DFT results

## Si₂N₂O (Cmc2₁), substitutional titanium on the silicon site, charge -2, spin 1, about C1 symmetry, nucleus: Si with 1 O at 1.64 Å and 3 N at 1.65 to 1.75 Å, 3.07 Å from the atom with the most spin
DD-PBE0 on HSE06 geometries results
remark: this charge is never the stable one; the ground state is unsure
Voronoi spin population of the atom: 0.011 electrons

## H₂ interstitial in amorphous In-Ga oxide with a cation ratio of In:Ga = 1:1, averaged over void-adjacent sites
HSE06 results
remark: a learned potential made the glass; not checked against measurements
lowest single-hop barrier for H₂ dissociation into a metal-bound H and a hydroxyl in charge state 0: 0.53 eV
lowest single-hop migration barrier of H₂ in charge state 0: 0.93 eV

## the third intermediate in the aqueous cleavage of the Si-N bond of Si(NH2)2(OH)-N(SiH3)2 (a cluster model of silicon nitride) by HF2⁻, 3 further explicit waters, etchant at 1 mol/L, associative path; at this point: adduct
ωB97M-V/SMD//B3LYP-D4 results
Si–N(leaving group) Wiberg bond index: 0.39
intrinsic atomic orbital (IAO) charge on the Si center: 1.78 e
partial charge on the leaving nitrogen from intrinsic atomic orbital analysis: -1.12 e
Wiberg bond order of the new Si–F bond: 0.54

## Ti₂GaN (P6₃/mmc), cell and coordinates from the r²SCAN meta-GGA
r²SCAN+SOC + Boltzmann transport with a constant mean free path results
remark: not checked against measurements
transverse orbital magnetoresistance Δρ/ρ at Bλ = 100 T nm (averaged over three axes): 2.3 %
transverse orbital magnetoresistance Δρ/ρ at Bλ = 1000 T nm (averaged over three axes): 50 %
orbital magnetoresistance with field parallel to current (average of three axes, B times mean free path = 100 T nm): 0.45 %
orbital magnetoresistance with field parallel to current (average of three axes, B times mean free path = 1000 T nm): 8.3 %

## ordered Hf₀.₅Zr₀.₅O₂ (P2₁), carbon interstitial, chemically ordered alloy
r²SCAN with HSE06 band edges results
remark: a lower state may be missing; an unsure finite-size correction
0–0 transition energy for electron capture starting from charge state +4: 2.92 eV
reorganization energy for electron capture by the q = +4 defect: 1.57 eV
average phonon energy for electron capture in charge state +4: 61 meV
Huang–Rhys factor (lower bound) for electron capture in the +4 charge state: 25.7
classical barrier for nonradiative electron capture in the +4 charge state: 0.29 eV
luminescence band width at room temperature for capture of an electron by the defect with charge +4: 0.80 eV

## an O vacancy holding one H in amorphous In2O3, charge +1, with H bonded to In at 1.88 Å, In at 2.35 Å, In at 2.42 Å, and 2.86 Å from the nearest O
r2SCAN results
remark: a learned potential made the glass; this method's wavenumbers just missed their lab check
frequency of the highest harmonic H mode: 1215 1/cm
q_Bader(H): -0.46 e

## amorphous SiO2 with 4.1 OH per nm², band of the antisymmetric C-H stretch of CH3 bonded to C (2 modes per cell) at the reacting site after the step O-H* + Si(nPr)Cl3 → O-Si(nPr)Cl2* + HCl, 1.5 nm² cell
r²SCAN+rVV10 results
remark: such values missed their lab check in r2SCAN+rVV10; one small patch, and a learned potential made the glass; the product may have lower forms
lowest harmonic frequency in the band: 3095 1/cm
harmonic frequency ω of the band's highest-frequency mode: 3103 1/cm

## SiO2 on Si(001) (model 3), Si atom (bonded to 1 H at 1.46 Å and 3 O at 1.63 to 1.65 Å; bonded to the added H; 1.9 Å into the amorphous SiO2 from the interface) at a regular Si-Si bond with added H (charge -1; 0.5 Å into the Si from the interface) in a stack
HSE06 results
remark: one small model of the interface; the passivant doesn't stay bonded at the defect; the named bond stays whole, and another breaks
IAO partial charge on Si in the ground state: 1.54 e

## SnO2 (P42/mnm) with Ti on 3.12% of the Sn sites (8.6×10²⁰ cm⁻³), periodic array of neutral dopants, at the undoped r2SCAN lattice, site symmetry mmm
r2SCAN results
remark: not checked against measurements
average Ti nearest-neighbor distance: 1.990 Å
length of the shortest bond to titanium: 1.984 Å
maximum nearest-neighbour distance of Ti: 2.002 Å
Ti displacement from the substitutional site: 0.00 Å
mean nearest-neighbour distance at the substitution site in the pristine host: 2.064 Å

## Ru(0001) with 1 ML of H in fcc sites, O atom (in HO4Ru; bonded to H and Ru) of reacted RuO4 (turned into HO4Ru (with H from the slab, on Ru)), adsorbed at a surface density of 0.99 × 10¹⁴ per cm²
PBEsol ΔSCF on r²SCAN+rVV10 geometries results
remark: not checked against measurements; other products may be lower
O 1s binding energy shift relative to O bonded to Ru in gas-phase RuO₄ (work function of the adsorbate-free surface added): -3.67 eV

## Al₀.₇₅Sc₀.₂₅N in the NaCl (B1) structure containing 16.7% gadolinium on the metal sites, zero external stress, random alloy modelled by one Al₂₈Sc₁₂Gd₈N₄₈ SQS
LDA results
remark: the same calculation in r2SCAN+rVV10 missed its lab check
E − E_wz: 102.5 meV per formula unit

## one Pd atom on defect-free freestanding single-layer 1T-PtSe₂
RPBE on r²SCAN+rVV10 geometries results
remark: the same calculation in r2SCAN+rVV10 missed its lab check; may not be converged
E_TS − E_free atom for penetration through the sheet: 0.61 eV